{"compound": "bare (111)-oriented rhodium surface", "system": "In atom (in CH3In; bonded to C, and to 3 Rh of the surface) of reacted InMe3 (split into CH3In (on Rh) and 2 × CH3 (on Rh)), areal coverage of 1.01 per square nanometer", "method": "r2SCAN+rVV10", "remark": "other products may be lower", "d_In-C [Å]": 2.15, "minimum adsorbate–substrate bond length d(In–Rh) [Å]": 2.64, "maximum In–Rh bond distance to the substrate [Å]": 2.69, "height above the topmost non-hydrogen atom of the adsorbate-free surface [Å]": 2.2}
{"compound": "am-SiO2 with a surface OH concentration of 4.1 per nm²", "system": "In atom (in CH3In; bonded to C, and to 2 O of the surface) of the adsorbed product of the step O-H* + O-InMe2* → (O)2InMe* + CH4 (earlier: InMe3 binds at O-H and loses Me as CH4), areal coverage of 0.69 per square nanometer", "method": "r2SCAN+rVV10", "remark": "one small patch, and a learned potential made the glass; the surface is metastable, as it has a lower form; the product may have lower forms", "d_In-C [Å]": 2.11, "minimum adsorbate–substrate bond length d(In–O) [Å]": 2.01, "maximum In–O bond distance to the substrate [Å]": 2.04, "height above the topmost non-hydrogen atom of the adsorbate-free surface [Å]": 0.5}
{"compound": "Ru(0001) surface with a 1/4 ML p(2×2) oxygen adlayer in hcp hollow sites", "system": "In atom (bonded to 3 C, and to 3 Ru of the surface) of intact adsorbed InMe3, areal coverage of 0.99 per square nanometer", "method": "r2SCAN+rVV10", "remark": "at best metastable, as a reacted form is lower", "d_In-C [Å]": 2.22, "minimum adsorbate–substrate bond length d(In–Ru) [Å]": 3.02, "maximum In–Ru bond distance to the substrate [Å]": 3.03, "height above the topmost non-hydrogen atom of the adsorbate-free surface [Å]": 1.5}
{"compound": "TiO2(001) (anatase, hydroxylated, terminal OH at 4.7 nm⁻²)", "system": "In atom (in C2H6In; bonded to 2 C, and to 2 O of the surface) of the adsorbed product of the step O-H* + InMe3 → O-InMe2* + CH4, areal coverage of 0.78 per square nanometer", "method": "r2SCAN+rVV10", "remark": "the real surface's full reconstruction is left out; the product may have lower forms", "d_In-C [Å]": 2.14, "minimum adsorbate–substrate bond length d(In–O) [Å]": 2.22, "maximum In–O bond distance to the substrate [Å]": 2.29, "height above the topmost non-hydrogen atom of the adsorbate-free surface [Å]": 1.5}